Q: What does DD-r2SCAN give for Ti substituting for Si neighboring Be substituting for Si in 4H-carborundum in P63mc (lowest-energy configuration for each charge state) (remark: not checked against measurements)?
A: The P_min (q = -1, EF at VBM), lowest principal value of the elastic dipole tensor Pij (P > 0 for expansion) is 5.1 eV, the intermediate principal component of the defect elastic dipole in charge state -1, Fermi energy at the valence-band maximum, positive for a defect that expands the host is 8.0 eV and the highest principal component of the elastic dipole tensor, P_max (charge state -1, Fermi level at the valence band maximum, positive for expansion of the host) is 9.1 eV.

Q: What does rev-vdW-DF2 give for atomic P adlayer on Al/Ru-terminated RuAl(110) (surface cell area 1.01 nm²) (remark: not checked against measurements; at best metastable in rev-vdW-DF2)?
A: The adlayer formation energy per adsorbate at 16.8/nm², with gaseous PH3 and H2 as reference states is -0.82 eV.

Task: estimate the hybrid DFT (HSE06) result for F substituting for P in AlInP2 in P-4m2 (remark: a charge may not be stable).
Answer: ε(0/2−) − Ev 2.16 eV and Ec − ε(0/2−) 0.11 eV

Task: estimate the harmonic transition-state theory on rev-vdW-DF2 result for the reaction CH3CH2I* → C2H5* + I* on Mo(110) precovered with 2.3 (EtCp) per nm² (1.75 nm² cell) (remark: this method missed its lab check on clean surfaces' barriers; the barrier may be too high, as the path starts above the reactants' lowest state; the barrier may be too low, as DFT didn't follow the whole path; any barrier to entering the layer is left out).
Answer: log10 of the reactive uptake coefficient at 300 °C, excluding site blocking by the layer -0.2